DFT results

Task: estimate the Boltzmann equation in r²SCAN+U result for Mo₇La₇O₃₀ in P1̄, no. 2.
Answer: relative contribution of phonon coherences to the lattice thermal conductivity at room temperature (BTE, r2SCAN+U) 29.51 % and mean fractional linewidth ⟨Γ/ω⟩ at room temperature from the r2SCAN+U phonon Boltzmann equation 3.02 %

Q: What does Boltzmann equation in r²SCAN+U give for FeB₄O₇ in Cmcm, no. 63?
A: The relative contribution of phonon coherences to the lattice thermal conductivity at room temperature (BTE, r2SCAN+U) is 5.64 % and the mean fractional linewidth ⟨Γ/ω⟩ at room temperature from the r2SCAN+U phonon Boltzmann equation is 1.10 %.

Q: What does Boltzmann equation in r²SCAN+U give for NiMg₆O₈ in Fm3̄m, no. 225?
A: The relative contribution of phonon coherences to the lattice thermal conductivity at room temperature (BTE, r2SCAN+U) is 3.62 %, the ratio of κph along the most conductive direction to that along the least conductive (300 K, Boltzmann equation, r²SCAN+U) is 1.00, the r2SCAN+U BTE phonon thermal conductivity κph in the direction of poorest heat conduction at room temperature is 20.51 W/(m K), the mean fractional linewidth ⟨Γ/ω⟩ at room temperature from the r2SCAN+U phonon Boltzmann equation is 0.71 % and the average lattice thermal conductivity at room temperature from the Boltzmann transport equation with r2SCAN+U is 20.51 W/(m K).

Q: What does Boltzmann equation in r²SCAN+U give for RhCo₃Mg₆Cu₁₃Sb₃O₂₆ in C2, no. 5?
A: The relative contribution of phonon coherences to the lattice thermal conductivity at room temperature (BTE, r2SCAN+U) is 3.56 %, the mean fractional linewidth ⟨Γ/ω⟩ at room temperature from the r2SCAN+U phonon Boltzmann equation is 0.98 %, the average lattice thermal conductivity at room temperature from the Boltzmann transport equation with r2SCAN+U is 19.55 W/(m K) and the r2SCAN+U direction-averaged lattice thermal conductivity κL for 50 nm grains at room temperature is 7.4 W/(m K).

Q: What does Boltzmann equation in r²SCAN+U give for Lu3BiMo2O12 in P-1?
A: The relative contribution of phonon coherences to the lattice thermal conductivity at room temperature (BTE, r2SCAN+U) is 23.98 %, the ratio of κph along the most conductive direction to that along the least conductive (300 K, Boltzmann equation, r²SCAN+U) is 2.18, the r2SCAN+U BTE phonon thermal conductivity κph in the direction of poorest heat conduction at room temperature is 1.58 W/(m K), the mean relative phonon linewidth at room temperature (r2SCAN+U) is 2.4 % and the mean phonon thermal conductivity κph at room temperature calculated using r2SCAN with a Hubbard U correction is 2.53 W/(m K).

Q: What does Boltzmann equation in r²SCAN+U give for TiRh₂MgO₆ in R3, no. 146?
A: The relative contribution of phonon coherences to the lattice thermal conductivity at room temperature (BTE, r2SCAN+U) is 1.47 %, the ratio of κph along the most conductive direction to that along the least conductive (300 K, Boltzmann equation, r²SCAN+U) is 1.21, the r2SCAN+U BTE phonon thermal conductivity κph in the direction of poorest heat conduction at room temperature is 16.99 W/(m K), the mean fractional linewidth ⟨Γ/ω⟩ at room temperature from the r2SCAN+U phonon Boltzmann equation is 1.22 % and the average lattice thermal conductivity at room temperature from the Boltzmann transport equation with r2SCAN+U is 18.21 W/(m K).

Q: What does Boltzmann equation in r²SCAN+U give for CuKO₂ in Immm, no. 71?
A: The relative contribution of phonon coherences to the lattice thermal conductivity at room temperature (BTE, r2SCAN+U) is 4.35 %, the r2SCAN+U anisotropy ratio (max/min) of the lattice thermal conductivity at room temperature is 5.9, the smallest principal value of the r2SCAN+U lattice thermal conductivity tensor at room temperature is 2.12 W/(m K), the mean relative phonon linewidth at room temperature (r2SCAN+U) is 2.6 % and the average lattice thermal conductivity at room temperature from the Boltzmann transport equation with r2SCAN+U is 5.91 W/(m K).

Task: estimate the Boltzmann equation in r²SCAN+U result for monoclinic CoGeO₃.
Answer: relative contribution of phonon coherences to the lattice thermal conductivity at room temperature (BTE, r2SCAN+U) 4.84 % and mean relative phonon linewidth at room temperature (r2SCAN+U) 1.5 %

Task: estimate the Boltzmann equation in r²SCAN+U result for VZnCuO₄ in Imma, no. 74.
Answer: relative contribution of phonon coherences to the lattice thermal conductivity at room temperature (BTE, r2SCAN+U) 6.93 % and mean fractional linewidth ⟨Γ/ω⟩ at room temperature from the r2SCAN+U phonon Boltzmann equation 3.32 %

Task: estimate the Boltzmann equation in r²SCAN+U result for AgMnF6 in P-1.
Answer: relative contribution of phonon coherences to the lattice thermal conductivity at room temperature (BTE, r2SCAN+U) 10.46 % and mean relative phonon linewidth at room temperature (r2SCAN+U) 4.0 %

Q: What does Boltzmann equation in r²SCAN+U give for PtFeKO₄ in P1̄, no. 2?
A: The relative contribution of phonon coherences to the lattice thermal conductivity at room temperature (BTE, r2SCAN+U) is 3.72 % and the mean relative phonon linewidth at room temperature (r2SCAN+U) is 1.5 %.

Q: What does Boltzmann equation in r²SCAN+U give for PtNiO₃ in Pna2₁, no. 33?
A: The relative contribution of phonon coherences to the lattice thermal conductivity at room temperature (BTE, r2SCAN+U) is 0.91 % and the mean fractional linewidth ⟨Γ/ω⟩ at room temperature from the r2SCAN+U phonon Boltzmann equation is 0.76 %.